Computed values

Q: What does r²SCAN+rVV10 give for Mn2PdTe3 (P-6m2, #187)?
A: The compression modulus is 68 GPa.

Task: estimate the r2SCAN result for GdAu2 (Fddd, #70).
Answer: largest site-resolved magnetic moment 7.10 Bohr magnetons, volume magnetization μ_0M 0.00 T, spin polarization ratio at the Fermi energy (absolute value) 0.0 % and energy advantage of parallel spin alignment over the best alternative arrangement -4 meV per magnetic atom

Task: estimate the HSE06+D3 result for MgMn2P2 (P-3m1, #164).
Answer: magnetic moment 0.00 μB per atom

Q: What does r²SCAN+rVV10 give for AgFeCrS3 (Cm)?
A: The magnetic moment is 0.50 μB per atom.

Q: What does PBE give for YCu4Al8 (I4/mmm, #139)?
A: The magnetic moment is 0.00 μB per atom.

Task: estimate the r2SCAN result for BeCO3 (P213, #198).
Answer: mean atomic volume 15.5 Å³/atom

Q: What does r2SCAN give for CaMgSi2N4 (Pc, #7)?
A: The mean atomic volume is 11.6 Å³/atom.

Q: What does G0W0 from r²SCAN give for Ruddlesden-Popper Ba2ZrO4 (I4/mmm) (start: r²SCAN)?
A: The lowest direct r2SCAN+G0W0 bandgap is 5.38 eV and the offset of the smallest direct gap above the band gap in G0W0 starting from r2SCAN is 0.18 eV.

Task: estimate the r²SCAN disordered spins, mean field result for LaAcCr2O6 (P42/mnm, #136) (transition: Néel).
Answer: T_N^MFA (disordered-spin method) 430 K

Q: What does PBE give for ScMgNi4 (R-3m, #166)?
A: The magnetic moment is 0.00 μB per atom.

Task: estimate the r²SCAN+rVV10 result for SeI2O6 (C2/c).
Answer: formation energy per atom -0.36 eV per atom

Task: estimate the r2SCAN result for Ba2CoSbO6 (P4/mmm, #123).
Answer: ρ 6.88 g/cm3, E_hull (compound itself excluded from the hull) 32 meV atom⁻¹ and cohesive energy 5.03 eV per atom